PBEsol at r2SCAN's lattice gives an interstitial nitrogen atom in c-In2O3 (charge state +3, C2 symmetry) a ⟨d(N–O)⟩ over 2 O neighbors of the defect N of 1.272 Å.
PBEsol at r2SCAN's lattice gives a vacancy–nitrogen defect pair (V(Sc)–N(O)) in bixbyite Sc2O3 (charge state +2, C1 symmetry) a ⟨d(N–O)⟩ over 2 O neighbors of the defect N of 1.266 Å.
RPBE at r2SCAN's lattice predicts that a nitrogen substitutional on oxygen in monoclinic HfO2 (P21/c, #14) (defect charge +4, O site with CN = 3, C1 point symmetry) has a ⟨d(N–O)⟩ over 2 O neighbors of the defect N of 1.374 Å.